Computed values

r²SCAN predicts that Ga$_2$SrSe$_4$ in #66 has a formation energy of -1.2 eV/atom.